* K₂NaZnF₆(1 1 0) surface (Fm3̄m), 8.8 Å thick: DFT-PBEsol specific surface energy 0.41 J/m²
* MgCd₄Se₂Te₃(0 1 0) surface (Cm), 6.7 Å thick: DFT-HSE06 specific surface energy 0.30 J/m²
* Ti₃SnC(1 0 0) surface (P4/mbm), 11.8 Å thick: DFT-HSE06 (remark: doubtful: it includes the strain energy of another functional's geometry) specific surface energy 2.08 J/m²
* Ag₄Cu₃(1 1 0) surface (C2/m), 10.9 Å thick: r²SCAN+SOC specific surface energy 1.27 J/m²